Computed values

SevenNet-l3i5 (machine-learned potential) predicts that P replacing Se in Mg1 Se4 Zn3 (P-43m, #215) (1 in every 16 substituted) has a substitution energy of 1.52 eV.
r2SCAN meta-GGA gives a neutral Rh vacancy (site 2 of 4) in Ca2 P3 Rh7 Sc1 (I-4m2, #119) (26-atom host supercell) a mean outward displacement of first-shell atoms from the defect site of 0.088 Å and a largest displacement of a host atom of 0.175 Å.
HISS+SOC gives the (100) surface of LaNiGa3 (I-4m2) (6.3 Å film) (remark: doubtful) a mean density of states in a window of roughly ±0.2 eV centred on E_F of 0.444 states/eV per atom.
PET-OMat-S (machine-learned potential) gives Fe4 Os3 Ru1 Sn4 Zr4 (P-43m, #215) an average volume per atom of 16.3 Å^3/atom.
r2SCAN+rVV10 predicts that S4 Sb1 V1 (C2/m, #12) has a magnetization M of 0.29 Bohr magnetons per atom.
GGA-PBEsol predicts that V6Cr4MoIn (Immm) has an average volume per atom of 13.1 Å^3/atom.
r2SCAN meta-GGA gives I replacing Se (site 5 of 8) in Al1 Ga3 Se4 (P3m1, #156) (1 in every 24 substituted) a calculated largest spacing between adjacent energy levels near the Fermi level of 1.348 eV and a calculated highest occupied to lowest unoccupied eigenvalue gap of 0.000 eV.
r2SCAN meta-GGA gives the (110) surface of WFe2Al (P4/mmm) (8.1 Å film) a mean density of states in a window of roughly ±0.2 eV centred on E_F of 0.519 states/eV per atom.
r2SCAN meta-GGA predicts that Ge replacing P (site 2 of 2) in La4 P3 Sb1 (Pmmm, #47) (1 in every 12 substituted) has a substitution energy of 2.29 eV.
rev-vdW-DF2 gives Ti substituting for Hf (13-fold site) in Hf4RhZn (P4/mmm) (1 in 16) a mean density of states in a window of roughly ±0.4 eV centred on E_F of 0.652 states/eV per atom.
GGA-PBEsol predicts that the (110) Mn surface (Pm-3n, #223) (8.5 Å thick) (remark: doubtful) has a magnetization M of 0.15 Bohr magnetons per atom.
PBE0 predicts that Al6As5N (P31m) has a calculated VBM–CBM gap of 2.21 eV.
DFT-LDA predicts that the neutral H interstitial in Cu5 Pt7 (Pmm2, #25) (36-atom host supercell) has a mean density of states in a window of roughly ±0.4 eV centred on E_F of 0.731 states/eV per atom.
r2SCAN+rVV10 predicts that the (110) C1 N4 V1 Zr4 surface (I4mm, #107) (6.8 Å thick) (remark: doubtful: it includes the strain energy of another functional's geometry) has an E_surf of 1.79 J m-2.
r2SCAN+rVV10 predicts that a neutral Co vacancy in Co2 Rh7 (P-31m, #162) (27-atom simulation cell, Rh-rich chemical potentials) (remark: not the ground state; doubtful: it includes the strain energy of another functional's geometry) has a formation energy E_f of 2.18 eV.
GGA-PBEsol predicts that a (100) film of Ir2 P2 Y1 (film thickness ~8 Å, plane indexed on the ordered lattice, Rh replacing the outermost Ir atoms) has a mean density of states in a window of roughly ±0.2 eV centred on E_F of 0.482 states/eV per atom.
MACE-MPA-0 (machine-learned potential) gives Fe replacing Os in Br3 Cl1 Os1 (Cc, #9) (1 in every 6 substituted) (remark: doubtful: it includes the strain energy of another functional's geometry) a substitution energy of -1.24 eV.
r2SCAN meta-GGA predicts that the (100) K1 O6 Ru2 Sc1 surface (Imm2, #44) (11.3 Å thick) has an electron work function of 5.06 eV.
GGA-PBEsol gives Au1 Ta2 (Fmmm, #69) a mean density of states in a window of roughly ±0.4 eV centred on E_F of 0.644 states/eV per atom.
PET-MAD-S 1.6 (machine-learned potential) predicts that Ag1 La2 Si1 (P21/m, #11) has an average volume per atom of 27.5 Å^3/atom.
HSE06 hybrid DFT gives Co replacing Cr (site 2 of 2) in C4 Cr2 Mo1 W1 (Pmm2, #25) (1 in every 8 substituted) (remark: doubtful: it includes the strain energy of another functional's geometry) a substitution energy of 1.57 eV.
MACE-MPA-0 (machine-learned potential) gives a neutral Sn vacancy in Hf1 Sn1 Zr1 (Pnma, #62) (24-atom supercell, elemental reference states) a formation energy E_f of 3.07 eV.
PBEsol+DMFT predicts that the (110) Co2 Hf1 Sc1 surface (P4/mmm, #123) (6.6 Å thick) has a calculated VBM–CBM gap of 0.00 eV.
optB88-vdW predicts that the (100) Ru2 V5 surface (C2/m, #12) (13.9 Å thick) has a mean density of states in a window of roughly ±0.2 eV centred on E_F of 0.939 states/eV per atom.
GGA-PBEsol predicts that Al2 As1 B1 P2 (I-4m2, #119) has a lowest optical phonon frequency at Γ (imaginary shown as negative) of 91.42 1/cm.
GGA-PBEsol gives the (010) surface of KRuO3 (P21/c) (8.2 Å film) (remark: doubtful: two programs disagree under PBEsol) a magnetization M of 0.20 Bohr magnetons per atom.
GGA-PBEsol predicts that a neutral Ra vacancy in Ra1 S4 Sr3 (Cmmm, #65) (32-atom host supercell) (remark: doubtful: the moment doesn't fit the electron count, so bands are partly filled on this k-mesh) has a calculated largest spacing between adjacent energy levels near the Fermi level of 2.378 eV and a calculated highest occupied to lowest unoccupied eigenvalue gap of 0.000 eV.
r2SCAN+D3(BJ) predicts that PtTa2S2Se4 (C2/m) has an average volume per atom of 21.1 Å^3/atom.
GGA-PBEsol gives the (110) surface of LiScPdGe (F-43m) (8.8 Å film) an E_surf of 1.28 J m-2.
r2SCAN meta-GGA predicts that N replacing C (next to 5 Nb and 1 Ti) in C2 Nb2 Ti1 W1 (Pm, #6) (1 in every 8 substituted) has a substitution energy of -1.56 eV.
SevenNet-0 (machine-learned potential) predicts that Co7 Ni2 Pd1 (P3m1, #156) has an arithmetic mean of the Voigt and Reuss shear moduli of 63.66 GPa, an isotropic Young's modulus in the Voigt–Reuss–Hill (VRH) scheme of 169.9 GPa, an elastic stiffness constant C11 of 256.1 GPa, an elastic stiffness constant C12 of 148.1 GPa, an elastic stiffness constant C13 of 98.27 GPa and an elastic stiffness constant C33 of 337.0 GPa.
DSH predicts that As replacing Se (next to 5 Ba and 1 Ca) in Ba3 Ca1 Se4 (Cmmm, #65) (1 in every 16 substituted) (remark: doubtful) has a calculated largest spacing between adjacent energy levels near the Fermi level of 1.538 eV.